Computed values

Calculations on F located at the Σ7 (0001) twist grain boundary of hcp Ru (segregation site: most open Ru, boundary area per solute atom = 1.33 nm²) with r2SCAN (remark: this method missed its lab check) yield a segregation energy from substitutional solution in bulk ruthenium (negative when the solute is bound) of -1.61 eV.